Computed values

At the r2SCAN on HSE06 geometries level, vanadium incorporated on the Hf sublattice in baddeleyite-type HfO<sub>2</sub> (charge 0, spin 1/2, about C1 symmetry, nucleus: O with 1 V at 2.08 Å and 3 Hf at 2.15 to 2.25 Å, 2.08 Å from the atom with the most spin) shows a ¹⁷O quadrupolar coupling constant C<sub>Q</sub> of -1.89 MHz and an atomic spin population (Voronoi partitioning) of -0.005 electrons.

According to r2SCAN on HSE06 geometries, F incorporated on the O sublattice adjacent to Ga incorporated on the Al sublattice in theta-Al<sub>2</sub>O<sub>3</sub> (charge 0, spin 1/2, on the Al site with 4 O at a mean 1.77 Å and the O site with 3 Al at a mean 1.83 Å, about Cs symmetry, nucleus: O with 3 Al at 1.73 to 1.88 Å, 4.11 Å from the atom with the most spin) (remark: this charge is never the stable one) has a ¹⁷O quadrupolar coupling constant C<sub>Q</sub> of 2.51 MHz and an atomic spin population (Voronoi partitioning) of 0.005 electrons.

According to r2SCAN on HSE06 geometries, Mn incorporated on the Ti sublattice in antiferrodistortive SrTiO<sub>3</sub> (charge -1, spin 2, about C1 symmetry, nucleus: O with 1 Mn at 1.92 Å, 1 Ti at 1.96 Å and 4 Sr at 2.70 to 2.79 Å, 1.92 Å from the atom with the most spin) (remark: some of the distortion may be the host's own) has a ¹⁷O quadrupolar coupling constant C<sub>Q</sub> of -3.25 MHz and an atomic spin population (Voronoi partitioning) of 0.023 electrons.

According to r2SCAN on HSE06 geometries, W incorporated on the Hf sublattice adjacent to the Hf vacancy in ordered Hf<sub>0.5</sub>Zr<sub>0.5</sub>O<sub>2</sub> (space group Pc) (polar orthorhombic phase, Hf and Zr in alternate (001) planes, charge -3, spin 1/2, about C1 symmetry, nucleus: O with 1 W at 2.07 Å, 2 Zr at 2.16 to 2.35 Å and 1 Hf at 2.29 Å, 2.07 Å from the atom with the most spin) has a ¹⁷O quadrupolar coupling constant C<sub>Q</sub> of -1.95 MHz and an atomic spin population (Voronoi partitioning) of 0.040 electrons.

According to r2SCAN on HSE06 geometries, Os incorporated on the Zr sublattice in monoclinic ZrO<sub>2</sub> (charge +3, spin 1/2, about C1 symmetry, nucleus: O with 1 Os at 1.96 Å and 2 Zr at 2.16 to 2.17 Å, 1.96 Å from the atom with the most spin) has a ¹⁷O quadrupolar coupling constant C<sub>Q</sub> of -6.50 MHz and an atomic spin population (Voronoi partitioning) of 0.023 electrons.

At the r2SCAN on HSE06 geometries level, Fe incorporated on the Mg sublattice in MgO (charge +1, spin 5/2, about Oh symmetry, nucleus: O with 1 Fe at 2.05 Å and 5 Mg at 2.12 to 2.18 Å, 2.05 Å from the atom with the most spin, mean of 6 alike) shows a ¹⁷O quadrupolar coupling constant C<sub>Q</sub> of -1.56 MHz and an atomic spin population (Voronoi partitioning) of 0.127 electrons.

According to PBEsol on HSE06 geometries, Si incorporated on the Ge sublattice adjacent to the Ge vacancy in rutile GeO<sub>2</sub> (charge -2, spin 1, about C1 symmetry, nucleus: O with 2 Ge at 1.90 to 1.91 Å, with the most spin) (remark: the sign means little, as η is near 1) has a ¹⁷O quadrupolar coupling constant C<sub>Q</sub> of -6.80 MHz.

According to r2SCAN on HSE06 geometries, Ti incorporated on the Hf sublattice adjacent to the O vacancy in hafnon (HfSiO<sub>4</sub>) (charge -1, spin 1/2, about Cs symmetry, nucleus: O with 1 Si at 1.68 Å and 2 Hf at 2.13 to 2.21 Å, 4.47 Å from the atom with the most spin) has a ¹⁷O quadrupolar coupling constant C<sub>Q</sub> of -2.51 MHz and an atomic spin population (Voronoi partitioning) of -0.004 electrons.

According to r2SCAN on HSE06 geometries, N incorporated on the O sublattice adjacent to Zn incorporated on the Sn sublattice in rutile SnO<sub>2</sub> (charge +2, spin 1/2, about C1 symmetry, nucleus: O with 1 N at 1.35 Å and 2 Sn at 2.14 to 2.30 Å, 1.35 Å from the atom with the most spin) has a ¹⁷O quadrupolar coupling constant C<sub>Q</sub> of -11.1 MHz and an atomic spin population (Voronoi partitioning) of 0.181 electrons.

According to r2SCAN on HSE06 geometries, Ca incorporated on the Y sublattice adjacent to Ge incorporated on the Y sublattice in cubic Y<sub>2</sub>O<sub>3</sub> (charge +2, spin 1, on the Y site with 6 O at a mean 2.28 Å and the Y site with 6 O at a mean 2.28 Å, about C1 symmetry, nucleus: O with 4 Y at 2.21 to 2.37 Å, 6.49 Å from the atom with the most spin) has a ¹⁷O quadrupolar coupling constant C<sub>Q</sub> of -1.87 MHz and an atomic spin population (Voronoi partitioning) of 0.121 electrons.

At the HSE06 hybrid DFT level, Al on Si's site next to F on O's site in ZrSiO4 (space group I41/amd) (charge -1, spin 1/2, about Cs symmetry, nucleus: O with 1 Si at 1.61 Å and 2 Zr at 2.19 to 2.21 Å, 2.21 Å from the atom with the most spin, mean of 2 alike) (remark: the sign means little, as η is near 1) shows a ¹⁷O quadrupolar coupling constant C<sub>Q</sub> of -2.71 MHz and a η<sub>EFG</sub> of 0.96.

At the r2SCAN on HSE06 geometries level, Fe incorporated on the Ga sublattice adjacent to Sn incorporated on the Ga sublattice in monoclinic Ga<sub>2</sub>O<sub>3</sub> (charge +1, spin 5/2, on the Ga site with 6 O at a mean 2.00 Å and the Ga site with 6 O at a mean 2.00 Å, about C1 symmetry, nucleus: O with 3 Ga at 1.87 to 2.08 Å and 1 Fe at 2.12 Å, 2.12 Å from the atom with the most spin) shows a ¹⁷O quadrupolar coupling constant C<sub>Q</sub> of -2.40 MHz and an atomic spin population (Voronoi partitioning) of 0.082 electrons.